At the r²SCAN level, orthorhombic Rh<sub>5</sub>Zn<sub>3</sub> (space group Cmmm) shows a DOS at the Fermi level of 0.87 per eV per atom.